First-principles data

We ran HSE06 on r2SCAN geometries on 4H-SiC:Sb (P63mc, [Sb] = 3.0×10²¹ cm⁻³, 6.25% of C sites) (ordered array of neutral impurities on hexagonal (h) sites, 4 nearest-neighbor Si, pure host's r2SCAN lattice, local symmetry 3m, spin-orbit coupling neglected) (remark: not checked against measurements; another form is close in energy, and other methods may prefer it; the valence band edge is ill-defined) and found that its computed mean energy of the third-lowest minority-spin impurity band in the gap (above the valence band edge) is 2.67 eV, its computed bottom of the third-lowest minority-spin impurity band in the gap (above the valence band edge) is 1.93 eV, its computed top of the third-lowest minority-spin impurity band in the gap (above the valence band edge) is 3.25 eV, its filling of the third-lowest minority-spin impurity band in the gap is 11 %, its share on Sb of the third-lowest minority-spin impurity band in the gap is 18 % and its share on Sb's neighbors of the third-lowest minority-spin impurity band in the gap is 30 %. When 4H-SiC (P63mc) with In on 6.25% of the C sites (3.0×10²¹ cm⁻³) (periodic array of neutral dopants, site beside 4 Si (hexagonal), at the undoped r2SCAN lattice, site symmetry 3m, no spin-orbit coupling) is calculated with LAK on r2SCAN geometries (remark: not checked against measurements; another form is close in energy, and other methods may prefer it), the computed mean energy of the third-lowest minority-spin impurity band in the gap (above the valence band edge) is 2.71 eV, the computed bottom of the third-lowest minority-spin impurity band in the gap (above the valence band edge) is 2.23 eV, the computed top of the third-lowest minority-spin impurity band in the gap (above the valence band edge) is 3.40 eV, the filling of the third-lowest minority-spin impurity band in the gap is 40 %, the share on In of the third-lowest minority-spin impurity band in the gap is 31 % and the share on In's neighbors of the third-lowest minority-spin impurity band in the gap is 27 %.